| crystal | system | method | remark | result |
|---|---|---|---|---|
| amorphous In-Zn-O with In:Zn = 1:2 | O atom (neighbours Zn at 1.99 Å (which has 4 O), In at 2.09 Å (6 O), In at 2.11 Å (5 O), In at 2.43 Å (6 O)), sample 7, generated by quenching, no defect introduced, smeared by 1 eV, energy axis anchored to the peak position measured for ZnO | r2SCAN with a full core hole | such values missed their lab check; a learned potential made the glass | onset of the O K-edge absorption (where the cross-section reaches 0.25 Mb) 531.45 eV; centroid of the O K-edge absorption (over 528 to 548 eV) 538.55 eV; peak energy of the O K-edge absorption (1st of 4 peaks) 532.6 eV; peak energy of the O K-edge absorption (2nd of 4 peaks) 534.4 eV; peak energy of the O K-edge absorption (3rd of 4 peaks) 538.0 eV; peak energy of the O K-edge absorption (4th of 4 peaks) 545.3 eV |
| amorphous indium gallium zinc oxide with an atomic ratio of In:Ga:Zn = 1:4:1 | O atom (of a hydroxyl; neighbours Ga at 1.91 Å (which has 4 O), Ga at 1.93 Å (5 O); H at 0.983 Å; 0.98 Å from the defect) at interstitial H (charge +1; as a hydroxyl; nearest metals Ga at 2.4 Å, Ga at 2.4 Å, Ga at 2.8 Å, Zn at 2.9 Å and Ga at 3.0 Å), 1 eV smearing, energy calibration from the experimental ZnO peak position | r2SCAN with half a core hole | such values missed their lab check; a learned potential made the glass | onset of the O K-edge absorption (where the cross-section reaches 0.25 Mb) 534.54 eV; centroid of the O K-edge absorption (over 528 to 548 eV) 540.38 eV; peak energy of the O K-edge absorption (the only peak) 539.8 eV |
| amorphous indium gallium zinc oxide with an atomic ratio of In:Ga:Zn = 3:1:1 | O atom (neighbours Zn at 1.91 Å (which has 4 O), In at 2.04 Å (4 O), In at 2.11 Å (5 O); 2.33 Å from the defect) at an O vacancy (charge 0; the missing O was bonded to 2 In and 2 Zn; nearest metals Zn at 1.5 Å, In at 1.9 Å, In at 2.3 Å, Zn at 2.3 Å and Zn at 3.5 Å), 1 eV smearing, energy calibration from the experimental ZnO peak position | r2SCAN with a full core hole | such values missed their lab check; a learned potential made the glass; it may ionize in a larger cell | onset of the O K-edge absorption (where the cross-section reaches 0.25 Mb) 531.08 eV; centroid of the O K-edge absorption (over 528 to 548 eV) 538.48 eV; peak energy of the O K-edge absorption (1st of 3 peaks) 533.7 eV; peak energy of the O K-edge absorption (2nd of 3 peaks) 539.5 eV; peak energy of the O K-edge absorption (3rd of 3 peaks) 544.0 eV |
| amorphous In-Ga-Zn oxide (In:Ga:Zn = 10:1:1) | O atom (of those within 4 Å) whose 1s level changes most at an O vacancy (charge 0) | r2SCAN with half a core hole | such values missed their lab check; a learned potential made the glass; some sites may ionize in a larger cell; some sites aren't minima in HSE06; some sites include a lasting rearrangement of the glass | onset of the O K-edge absorption (where the cross-section reaches 0.25 Mb, with 1 eV broadening, calibrated to ZnO's measured peak, mean over the 8 sites where it's bonded to 4 In) 530.89 eV; centroid of the O K-edge absorption (over 528 to 548 eV, with 1 eV broadening, calibrated to ZnO's measured peak, mean over 26 sites) 538.31 eV; centroid of the O K-edge absorption (over 528 to 548 eV, with 1 eV broadening, calibrated to ZnO's measured peak, lowest of 26 sites) 537.89 eV; centroid of the O K-edge absorption (over 528 to 548 eV, with 1 eV broadening, calibrated to ZnO's measured peak, highest of 26 sites) 539.11 eV; scatter (1σ) of the centroid of the O K-edge absorption (over 26 sites) 0.30 eV; centroid of the O K-edge absorption (over 528 to 548 eV, with 1 eV broadening, calibrated to ZnO's measured peak, mean over the 4 sites where it's bonded to 2 In and 1 Ga) 538.64 eV |
| amorphous Ga-Zn-O with Ga:Zn = 5:1 | O atom (neighbours Ga at 1.83 Å (which has 4 O), Ga at 1.93 Å (5 O), Ga at 1.94 Å (5 O)), sample 8, generated by quenching, no defect introduced, smeared by 1 eV, energy axis anchored to the peak position measured for ZnO | r2SCAN with half a core hole | such values missed their lab check; a learned potential made the glass | onset of the O K-edge absorption (where the cross-section reaches 0.25 Mb) 532.95 eV; centroid of the O K-edge absorption (over 528 to 548 eV) 539.68 eV; peak energy of the O K-edge absorption (1st of 2 peaks) 535.5 eV; peak energy of the O K-edge absorption (2nd of 2 peaks) 541.5 eV |
| amorphous In-Zn oxide (In:Zn = 1:1) | O atom (neighbours Zn at 1.89 Å (which has 3 O), Zn at 1.99 Å (4 O), Zn at 2.10 Å (6 O), In at 2.19 Å (6 O); 2.65 Å from the defect) at an O vacancy (charge 0; the missing O was bonded to 1 In and 3 Zn; nearest metals In at 1.9 Å, Zn at 2.0 Å, Zn at 2.3 Å, Zn at 2.4 Å and In at 2.9 Å), 1 eV broadening, energy scale calibrated to ZnO's measured peak | LAK with a full core hole on r2SCAN geometries | such values missed their lab check; a learned potential made the glass; it may ionize in a larger cell | onset of the O K-edge absorption (where the cross-section reaches 0.25 Mb) 531.68 eV; centroid of the O K-edge absorption (over 528 to 548 eV) 538.65 eV; peak energy of the O K-edge absorption (1st of 2 peaks) 535.2 eV; peak energy of the O K-edge absorption (2nd of 2 peaks) 538.3 eV |
| amorphous In-Ga-Zn oxide (In:Ga:Zn = 1:1:4) | O atom (neighbours Ga at 1.84 Å (which has 4 O), Ga at 1.88 Å (5 O), Zn at 2.02 Å (5 O), Zn at 2.25 Å (5 O)), defect-free, quenched sample 6, 1 eV broadening, energy scale calibrated to ZnO's measured peak | r2SCAN with half a core hole | such values missed their lab check; a learned potential made the glass | onset of the O K-edge absorption (where the cross-section reaches 0.25 Mb) 532.42 eV; centroid of the O K-edge absorption (over 528 to 548 eV) 539.37 eV; peak energy of the O K-edge absorption (1st of 3 peaks) 535.5 eV; peak energy of the O K-edge absorption (2nd of 3 peaks) 539.9 eV; peak energy of the O K-edge absorption (3rd of 3 peaks) 546.6 eV |
| amorphous Ga-Zn oxide (Ga:Zn = 1:5) | O atom (neighbours Zn at 1.91 Å (which has 4 O), Zn at 1.97 Å (4 O), Zn at 1.99 Å (4 O), Zn at 2.05 Å (5 O)), defect-free, quenched sample 1, 1 eV broadening, energy scale calibrated to ZnO's measured peak | r2SCAN with a full core hole | such values missed their lab check; a learned potential made the glass | onset of the O K-edge absorption (where the cross-section reaches 0.25 Mb) 532.03 eV; centroid of the O K-edge absorption (over 528 to 548 eV) 538.64 eV; peak energy of the O K-edge absorption (1st of 2 peaks) 534.7 eV; peak energy of the O K-edge absorption (2nd of 2 peaks) 537.3 eV |
| amorphous Ga-Zn-O with Ga:Zn = 1:1 | O atom (neighbours Ga at 1.84 Å (which has 4 O), Zn at 1.93 Å (4 O), Zn at 2.12 Å (4 O), Zn at 2.20 Å (4 O)), sample 8, generated by quenching, no defect introduced, smeared by 1 eV, energy axis anchored to the peak position measured for ZnO | r2SCAN with half a core hole | such values missed their lab check; a learned potential made the glass | onset of the O K-edge absorption (where the cross-section reaches 0.25 Mb) 532.52 eV; centroid of the O K-edge absorption (over 528 to 548 eV) 538.88 eV; peak energy of the O K-edge absorption (1st of 4 peaks) 535.3 eV; peak energy of the O K-edge absorption (2nd of 4 peaks) 537.0 eV; peak energy of the O K-edge absorption (3rd of 4 peaks) 541.7 eV; peak energy of the O K-edge absorption (4th of 4 peaks) 545.6 eV |
| amorphous indium gallium zinc oxide with an atomic ratio of In:Ga:Zn = 5:1:6 | O atom (of a hydroxyl; neighbours In at 2.24 Å (which has 6 O), In at 2.25 Å (5 O), Zn at 2.27 Å (5 O); H at 0.970 Å; 0.97 Å from the defect) at interstitial H (charge +1; as a hydroxyl; nearest metals In at 2.6 Å, In at 2.6 Å, Zn at 2.7 Å, Zn at 2.7 Å and In at 3.0 Å), 1 eV smearing, energy calibration from the experimental ZnO peak position | LAK with a full core hole on r2SCAN geometries | such values missed their lab check; a learned potential made the glass | onset of the O K-edge absorption (where the cross-section reaches 0.25 Mb) 533.13 eV; centroid of the O K-edge absorption (over 528 to 548 eV) 538.99 eV; peak energy of the O K-edge absorption (1st of 3 peaks) 535.1 eV; peak energy of the O K-edge absorption (2nd of 3 peaks) 538.1 eV; peak energy of the O K-edge absorption (3rd of 3 peaks) 542.5 eV |
| amorphous InGaZnO4 quenched at 270 K/ps | O atom (of a hydroxyl; neighbours In at 2.15 Å (which has 5 O), Zn at 2.30 Å (5 O), In at 2.42 Å (5 O); H at 0.974 Å; 0.97 Å from the defect) at interstitial H (charge +1; as a hydroxyl; nearest metals Zn at 2.6 Å, In at 2.6 Å, In at 2.7 Å, Zn at 2.9 Å and Ga at 3.2 Å), 1 eV smearing, energy calibration from the experimental ZnO peak position | LAK with a full core hole on r2SCAN geometries | such values missed their lab check; a learned potential made the glass; includes a lasting rearrangement of the glass | onset of the O K-edge absorption (where the cross-section reaches 0.25 Mb) 532.99 eV; centroid of the O K-edge absorption (over 528 to 548 eV) 539.04 eV; peak energy of the O K-edge absorption (1st of 2 peaks) 536.3 eV; peak energy of the O K-edge absorption (2nd of 2 peaks) 539.2 eV |
| amorphous indium gallium zinc oxide with an atomic ratio of In:Ga:Zn = 3:2:1 | O atom (neighbours Ga at 1.87 Å (which has 5 O), Zn at 1.93 Å (5 O), In at 2.09 Å (5 O)), sample 6, generated by quenching, no defect introduced, smeared by 1 eV, energy axis anchored to the peak position measured for ZnO | r2SCAN with a full core hole | such values missed their lab check; a learned potential made the glass | onset of the O K-edge absorption (where the cross-section reaches 0.25 Mb) 531.90 eV; centroid of the O K-edge absorption (over 528 to 548 eV) 538.79 eV; peak energy of the O K-edge absorption (1st of 3 peaks) 534.4 eV; peak energy of the O K-edge absorption (2nd of 3 peaks) 539.1 eV; peak energy of the O K-edge absorption (3rd of 3 peaks) 544.8 eV |
| amorphous In-Zn-O with In:Zn = 1:5 | O atom (neighbours Zn at 1.93 Å (which has 4 O), Zn at 1.97 Å (4 O), Zn at 1.98 Å (4 O), Zn at 2.04 Å (4 O)), sample 3, generated by quenching, no defect introduced, smeared by 1 eV, energy axis anchored to the peak position measured for ZnO | r2SCAN with a full core hole | such values missed their lab check; a learned potential made the glass | onset of the O K-edge absorption (where the cross-section reaches 0.25 Mb) 532.13 eV; centroid of the O K-edge absorption (over 528 to 548 eV) 538.53 eV; peak energy of the O K-edge absorption (1st of 3 peaks) 534.3 eV; peak energy of the O K-edge absorption (2nd of 3 peaks) 536.0 eV; peak energy of the O K-edge absorption (3rd of 3 peaks) 537.5 eV |
| amorphous Ga-Zn-O with Ga:Zn = 2:1 | O atom (neighbours Ga at 1.84 Å (which has 4 O), Ga at 1.85 Å (4 O), Ga at 2.00 Å (5 O)), sample 8, generated by quenching, no defect introduced, smeared by 1 eV, energy axis anchored to the peak position measured for ZnO | LAK with a full core hole on r2SCAN geometries | such values missed their lab check; a learned potential made the glass | onset of the O K-edge absorption (where the cross-section reaches 0.25 Mb) 532.84 eV; centroid of the O K-edge absorption (over 528 to 548 eV) 538.88 eV; peak energy of the O K-edge absorption (1st of 3 peaks) 534.9 eV; peak energy of the O K-edge absorption (2nd of 3 peaks) 538.5 eV; peak energy of the O K-edge absorption (3rd of 3 peaks) 547.0 eV |
| amorphous In-Ga-O with In:Ga = 1:2 | O atom (neighbours Ga at 1.84 Å (which has 4 O), Ga at 1.88 Å (5 O), In at 2.23 Å (6 O)), defect-free, quenched sample 4, rearranged to a lower-energy structure, broadened by 1 eV, energy axis aligned to the experimental ZnO peak | LAK with a full core hole on r2SCAN geometries | such values missed their lab check; a learned potential made the glass | onset of the O K-edge absorption (where the cross-section reaches 0.25 Mb) 531.97 eV; centroid of the O K-edge absorption (over 528 to 548 eV) 538.45 eV; peak energy of the O K-edge absorption (1st of 3 peaks) 533.8 eV; peak energy of the O K-edge absorption (2nd of 3 peaks) 537.1 eV; peak energy of the O K-edge absorption (3rd of 3 peaks) 538.4 eV |
| amorphous indium gallium zinc oxide with an atomic ratio of In:Ga:Zn = 2:3:1 | O atom (of a hydroxyl; neighbours Ga at 1.91 Å (which has 5 O), In at 2.16 Å (6 O); H at 0.979 Å; 0.98 Å from the defect) at interstitial H (charge +1; as a hydroxyl; nearest metals Ga at 2.4 Å, Ga at 2.7 Å, In at 2.7 Å, Zn at 2.8 Å and Ga at 2.9 Å), 1 eV smearing, energy calibration from the experimental ZnO peak position | LAK with a full core hole on r2SCAN geometries | such values missed their lab check; a learned potential made the glass | onset of the O K-edge absorption (where the cross-section reaches 0.25 Mb) 533.88 eV; centroid of the O K-edge absorption (over 528 to 548 eV) 539.54 eV; peak energy of the O K-edge absorption (1st of 3 peaks) 535.9 eV; peak energy of the O K-edge absorption (2nd of 3 peaks) 538.5 eV; peak energy of the O K-edge absorption (3rd of 3 peaks) 544.7 eV |
| amorphous Ga-Zn oxide (Ga:Zn = 1:2) | O atom (neighbours Zn at 1.91 Å (which has 4 O), Zn at 1.91 Å (4 O), Zn at 1.95 Å (4 O)), defect-free, quenched sample 4, 1 eV broadening, energy scale calibrated to ZnO's measured peak | r2SCAN with a full core hole | such values missed their lab check; a learned potential made the glass | onset of the O K-edge absorption (where the cross-section reaches 0.25 Mb) 531.69 eV; centroid of the O K-edge absorption (over 528 to 548 eV) 538.41 eV; peak energy of the O K-edge absorption (1st of 4 peaks) 533.9 eV; peak energy of the O K-edge absorption (2nd of 4 peaks) 536.4 eV; peak energy of the O K-edge absorption (3rd of 4 peaks) 540.7 eV; peak energy of the O K-edge absorption (4th of 4 peaks) 544.7 eV |
| amorphous In-Ga-Zn oxide (In:Ga:Zn = 2:1:3) | O atom (neighbours Zn at 1.91 Å (which has 4 O), In at 2.06 Å (5 O), In at 2.14 Å (4 O); 3.15 Å from the defect) at an O vacancy (charge 0; the missing O was bonded to 1 In and 3 Zn; nearest metals In at 1.4 Å, Zn at 1.9 Å, Zn at 2.0 Å, Zn at 2.2 Å and Zn at 3.2 Å), 1 eV broadening, energy scale calibrated to ZnO's measured peak | r2SCAN with a full core hole | such values missed their lab check; a learned potential made the glass | onset of the O K-edge absorption (where the cross-section reaches 0.25 Mb) 531.34 eV; centroid of the O K-edge absorption (over 528 to 548 eV) 538.26 eV; peak energy of the O K-edge absorption (1st of 4 peaks) 533.1 eV; peak energy of the O K-edge absorption (2nd of 4 peaks) 536.7 eV; peak energy of the O K-edge absorption (3rd of 4 peaks) 540.6 eV; peak energy of the O K-edge absorption (4th of 4 peaks) 544.4 eV |
| amorphous In-Ga-Zn oxide (In:Ga:Zn = 1:1:2) | O atom (neighbours Zn at 1.92 Å (which has 4 O), Zn at 2.01 Å (3 O), Zn at 2.07 Å (4 O), Zn at 2.13 Å (4 O); 2.49 Å from the defect) at an O vacancy (charge 0; the missing O was bonded to 1 In and 3 Zn; nearest metals In at 1.6 Å, Zn at 1.8 Å, Zn at 2.3 Å, Zn at 2.4 Å and Ga at 3.6 Å), 1 eV broadening, energy scale calibrated to ZnO's measured peak | LAK with a full core hole on r2SCAN geometries | such values missed their lab check; a learned potential made the glass | onset of the O K-edge absorption (where the cross-section reaches 0.25 Mb) 531.81 eV; centroid of the O K-edge absorption (over 528 to 548 eV) 538.34 eV; peak energy of the O K-edge absorption (1st of 2 peaks) 533.6 eV; peak energy of the O K-edge absorption (2nd of 2 peaks) 540.7 eV |
| amorphous In-Zn-O with In:Zn = 5:1 | O atom (neighbours In at 2.06 Å (which has 5 O), In at 2.10 Å (5 O), In at 2.15 Å (6 O)), sample 3, generated by quenching, no defect introduced, smeared by 1 eV, energy axis anchored to the peak position measured for ZnO | r2SCAN with half a core hole | such values missed their lab check; a learned potential made the glass | onset of the O K-edge absorption (where the cross-section reaches 0.25 Mb) 530.77 eV; centroid of the O K-edge absorption (over 528 to 548 eV) 538.32 eV; peak energy of the O K-edge absorption (1st of 3 peaks) 533.1 eV; peak energy of the O K-edge absorption (2nd of 3 peaks) 537.8 eV; peak energy of the O K-edge absorption (3rd of 3 peaks) 541.1 eV |
| amorphous In-Ga-O with In:Ga = 1:5 | O atom (neighbours Ga at 1.87 Å (which has 5 O), Ga at 1.94 Å (5 O), In at 2.08 Å (5 O)), sample 6, generated by quenching, no defect introduced, smeared by 1 eV, energy axis anchored to the peak position measured for ZnO | LAK with a full core hole on r2SCAN geometries | such values missed their lab check; a learned potential made the glass | onset of the O K-edge absorption (where the cross-section reaches 0.25 Mb) 531.82 eV; centroid of the O K-edge absorption (over 528 to 548 eV) 538.95 eV; peak energy of the O K-edge absorption (1st of 4 peaks) 533.7 eV; peak energy of the O K-edge absorption (2nd of 4 peaks) 536.9 eV; peak energy of the O K-edge absorption (3rd of 4 peaks) 539.1 eV; peak energy of the O K-edge absorption (4th of 4 peaks) 541.2 eV |
| amorphous indium gallium zinc oxide with an atomic ratio of In:Ga:Zn = 1:2:1 | O atom (neighbours Ga at 1.85 Å (which has 5 O), Zn at 1.94 Å (4 O), In at 2.27 Å (5 O)), sample 6, generated by quenching, no defect introduced, smeared by 1 eV, energy axis anchored to the peak position measured for ZnO | r2SCAN with a full core hole | such values missed their lab check; a learned potential made the glass | onset of the O K-edge absorption (where the cross-section reaches 0.25 Mb) 531.65 eV; centroid of the O K-edge absorption (over 528 to 548 eV) 538.12 eV; peak energy of the O K-edge absorption (1st of 2 peaks) 534.3 eV; peak energy of the O K-edge absorption (2nd of 2 peaks) 536.0 eV |
| In2O3 in the amorphous phase | O atom (neighbours In at 2.05 Å (which has 6 O), In at 2.05 Å (5 O), In at 2.15 Å (6 O)), sample 6, generated by quenching, no defect introduced, smeared by 1 eV, energy axis anchored to the peak position measured for ZnO | r2SCAN with half a core hole | such values missed their lab check; a learned potential made the glass | onset of the O K-edge absorption (where the cross-section reaches 0.25 Mb) 531.01 eV; centroid of the O K-edge absorption (over 528 to 548 eV) 538.51 eV; peak energy of the O K-edge absorption (1st of 3 peaks) 533.3 eV; peak energy of the O K-edge absorption (2nd of 3 peaks) 537.4 eV; peak energy of the O K-edge absorption (3rd of 3 peaks) 538.8 eV |
| amorphous indium gallium zinc oxide with an atomic ratio of In:Ga:Zn = 4:2:3 | O atom (neighbours Ga at 1.90 Å (which has 4 O), Zn at 1.96 Å (4 O), In at 2.13 Å (5 O), Zn at 2.14 Å (4 O); 2.1 Å from the defect) at an O vacancy (charge +2; the missing O was bonded to 1 Ga and 2 Zn; nearest metals Zn at 2.0 Å, Ga at 2.1 Å, Zn at 2.3 Å, In at 3.5 Å and Ga at 3.6 Å), 1 eV smearing, energy calibration from the experimental ZnO peak position | LAK with a full core hole on r2SCAN geometries | such values missed their lab check; a learned potential made the glass | onset of the O K-edge absorption (where the cross-section reaches 0.25 Mb) 532.17 eV; centroid of the O K-edge absorption (over 528 to 548 eV) 538.56 eV; peak energy of the O K-edge absorption (1st of 3 peaks) 534.4 eV; peak energy of the O K-edge absorption (2nd of 3 peaks) 538.7 eV; peak energy of the O K-edge absorption (3rd of 3 peaks) 541.0 eV |
| amorphous In-Ga-Zn oxide (In:Ga:Zn = 1:3:6) | O atom (neighbours Ga at 1.86 Å (which has 4 O), Ga at 1.90 Å (4 O), Zn at 2.05 Å (4 O), Zn at 2.10 Å (4 O)), defect-free, quenched sample 8, 1 eV broadening, energy scale calibrated to ZnO's measured peak | r2SCAN with a full core hole | such values missed their lab check; a learned potential made the glass | onset of the O K-edge absorption (where the cross-section reaches 0.25 Mb) 533.49 eV; centroid of the O K-edge absorption (over 528 to 548 eV) 538.56 eV; peak energy of the O K-edge absorption (1st of 2 peaks) 535.5 eV; peak energy of the O K-edge absorption (2nd of 2 peaks) 537.8 eV |
| amorphous In-Zn-O with In:Zn = 1:3 | O atom (neighbours Zn at 1.95 Å (which has 4 O), Zn at 1.97 Å (4 O), Zn at 2.08 Å (5 O), Zn at 2.12 Å (5 O)), defect-free, quenched sample 7, rearranged to a lower-energy structure, broadened by 1 eV, energy axis aligned to the experimental ZnO peak | r2SCAN with half a core hole | such values missed their lab check; a learned potential made the glass | onset of the O K-edge absorption (where the cross-section reaches 0.25 Mb) 531.30 eV; centroid of the O K-edge absorption (over 528 to 548 eV) 538.73 eV; peak energy of the O K-edge absorption (1st of 2 peaks) 534.6 eV; peak energy of the O K-edge absorption (2nd of 2 peaks) 540.2 eV |
| amorphous In-Ga-O with In:Ga = 3:1 | O atom (neighbours Ga at 1.90 Å (which has 4 O), Ga at 1.96 Å (6 O), In at 2.08 Å (5 O)), sample 7, generated by quenching, no defect introduced, smeared by 1 eV, energy axis anchored to the peak position measured for ZnO | LAK with a full core hole on r2SCAN geometries | such values missed their lab check; a learned potential made the glass | onset of the O K-edge absorption (where the cross-section reaches 0.25 Mb) 531.35 eV; centroid of the O K-edge absorption (over 528 to 548 eV) 538.56 eV; peak energy of the O K-edge absorption (1st of 2 peaks) 534.8 eV; peak energy of the O K-edge absorption (2nd of 2 peaks) 539.3 eV |
| Ga2O3 in the amorphous phase | O atom (neighbours Ga at 1.86 Å (which has 4 O), Ga at 1.88 Å (5 O), Ga at 1.95 Å (5 O)), sample 6, generated by quenching, no defect introduced, smeared by 1 eV, energy axis anchored to the peak position measured for ZnO | LAK with a full core hole on r2SCAN geometries | such values missed their lab check; a learned potential made the glass | onset of the O K-edge absorption (where the cross-section reaches 0.25 Mb) 532.90 eV; centroid of the O K-edge absorption (over 528 to 548 eV) 538.74 eV; peak energy of the O K-edge absorption (1st of 3 peaks) 534.8 eV; peak energy of the O K-edge absorption (2nd of 3 peaks) 537.0 eV; peak energy of the O K-edge absorption (3rd of 3 peaks) 542.4 eV |